First-principles data

Compound; Case; Theory; Remark; Result
regular silicon-silicon bond near the interface of SiO2 on Si0.5Ge0.5(001) biaxially strained to match silicon; 1.6 Å into the Si0.5Ge0.5 from interface 1, total charge 0, reaction: Si-Si + HF → Si-F + H-Si; r2SCAN + harmonic transition-state theory; "one path at one site in one model; only H's modes are counted; no tunnelling; not checked against measurements"; "kinetic isotope effect on the forward rate, hydrogen over deuterium (at 125 °C) 3.8; kinetic isotope effect on the forward rate, hydrogen over deuterium (at 400 °C) 2.4"
nitrogen vacancy near the interface of silicon (001) with Si3N4; 2.1 Å into the amorphous Si3N4 from interface 1, total charge +1, reaction: among the atoms of the N vacancy + H2, a step that breaks Si-Si and H-H and forms Si-H and Si-H; r2SCAN + harmonic transition-state theory; "one path at one site in one model; a more direct path may be much lower; only H's modes are counted; no tunnelling; not checked against measurements"; "kinetic isotope effect on the forward rate, hydrogen over deuterium (at 125 °C) 1.7; kinetic isotope effect on the forward rate, hydrogen over deuterium (at 400 °C) 1.8; kinetic isotope effect on the reverse rate, hydrogen over deuterium (at 125 °C) 2.3; kinetic isotope effect on the reverse rate, hydrogen over deuterium (at 400 °C) 1.7"
an N vacancy near the interface of Si3N4 on the polar faces of GaN; 1.5 Å into the amorphous Si3N4 from interface 1, the Ga face, (0001), of GaN against Si3N4, total charge +1, reaction: the N vacancy + H2 → 2 H on its cations; r2SCAN + harmonic transition-state theory; "one path at one site in one model; the bonds that change differ from those named; only H's modes are counted; no tunnelling; not checked against measurements"; "kinetic isotope effect on the forward rate, hydrogen over deuterium (at 125 °C) 2.7; kinetic isotope effect on the forward rate, hydrogen over deuterium (at 400 °C) 2.2; kinetic isotope effect on the reverse rate, hydrogen over deuterium (at 125 °C) 2.1; kinetic isotope effect on the reverse rate, hydrogen over deuterium (at 400 °C) 1.6"
missing O atom near the interface of amorphous Al2O3 with amorphous InGaZn4O7; 2.1 Å into the amorphous Al2O3 from interface 2, total charge +2, reaction: H in the O vacancy + H on a nearby anion → the vacancy + H2; r2SCAN + harmonic transition-state theory; "one path at one site in one model; only H's modes are counted; no tunnelling; not checked against measurements"; "kinetic isotope effect on the forward rate, hydrogen over deuterium (at 125 °C) 3.0; kinetic isotope effect on the forward rate, hydrogen over deuterium (at 400 °C) 2.1"
a Si dangling bond (backed by two C and one N) near the interface of nitrided SiO2 on 4H-SiC(11-20); 0.6 Å into the 4H-SiC from interface 2, total charge 0, reaction: Si-H + H′2 → Si-H′ + HH′; r2SCAN + harmonic transition-state theory; "one path at one site in one model; only H's modes are counted; no tunnelling; the same calculation in HSE06 missed its lab check"; "kinetic isotope effect on the forward rate, hydrogen over deuterium (at 125 °C) 2.3; kinetic isotope effect on the forward rate, hydrogen over deuterium (at 400 °C) 2.1; kinetic isotope effect on the reverse rate, hydrogen over deuterium (at 125 °C) 1.8; kinetic isotope effect on the reverse rate, hydrogen over deuterium (at 400 °C) 1.9"
a Si dangling bond (backed by three Si) near the interface of SiO2 on Si0.75Ge0.25(001) strained to Si; 0.8 Å into the Si0.75Ge0.25 from interface 2, total charge 0, reaction: Si• + H2 → Si-H + H; r2SCAN + harmonic transition-state theory; "one path at one site in one model; the released atom ends up bonded, not free; an end point may not be fully relaxed; only H's modes are counted; no tunnelling; the same calculation in HSE06 missed its lab check"; "kinetic isotope effect on the forward rate, hydrogen over deuterium (at 125 °C) 4.2; kinetic isotope effect on the forward rate, hydrogen over deuterium (at 400 °C) 2.7"
missing O atom near the interface of amorphous La2O3 with amorphous SiO2; 0.5 Å into the amorphous La2O3 from interface 1, total charge +2, reaction: H in the O vacancy + H on a nearby anion → the vacancy + H2; r2SCAN + harmonic transition-state theory; "one path at one site in one model; more than one step, with one saddle converged; only H's modes are counted; no tunnelling; not checked against measurements"; "kinetic isotope effect on the forward rate, hydrogen over deuterium (at 125 °C) 3.0; kinetic isotope effect on the forward rate, hydrogen over deuterium (at 400 °C) 1.9"
a regular Si-O bond near the interface of amorphous SiO2 on amorphous InGaZnO4 (model 2); 2.1 Å into the amorphous SiO2 from interface 1, total charge 0, reaction: Si-O + H2 → Si-H + H-O; r2SCAN + harmonic transition-state theory; "one path at one site in one model; may include a change elsewhere in the stack; the reactants have a lower arrangement; only H's modes are counted; no tunnelling; not checked against measurements"; "kinetic isotope effect on the forward rate, hydrogen over deuterium (at 125 °C) 1.1; kinetic isotope effect on the forward rate, hydrogen over deuterium (at 400 °C) 1.5"